First-principles data

body-centered tetragonal In(001) on an α-V2C(111) substrate, lattice match 2
functional: r2SCAN+rVV10
work of separation (WoS): 2.75 J/m^2
minimum interfacial distance: 2.37 Å
work function of In minus that of V2C: 0.353 eV

Y6Cu2In (Immm)
functional: r²SCAN
E_f: -0.27 eV atom⁻¹

Fm-3m Pt(100) on Pnma BaCO3(101)
functional: r2SCAN+rVV10
minimum interfacial distance: 2.13 Å
dipole-induced potential shift at the interface: 2.12 eV

orthorhombic ScAlN2(110) [wurtzite (10-10)]/cubic AlP(110) heterointerface
functional: r2SCAN+rVV10 with HSE06 band edges
band offset VBM(ScAlN2) − VBM(AlP): -1.20 eV
band offset CBM(ScAlN2) − CBM(AlP): 0.749 eV